Crystal; Symmetry; System; Method; DFT-r2SCAN NH₃ adsorption energy [eV]
In3GaSb4; I-42m; (102) surface; r2SCAN; -1.01
strontium ruthenium germanide Sr₃Ru₄Ge₄; I-43m; (110)-oriented surface; r2SCAN; -0.91
praseodymium zirconium nitride PrZrN₂; R-3m; (10-14)-oriented surface, slab: large; r2SCAN; -0.61
HfZr4N5; I4/m; (001) surface; r2SCAN; -0.91
Zr₂CN(10-14); R-3m; slab: large; r2SCAN; -0.76
Ni₅(PO₄)₄(1-10); P-1; -; r2SCAN; -1.76
ordered Ga₀.₇₅Al₀.₂₅P(100); P-43m; -; r2SCAN; -0.91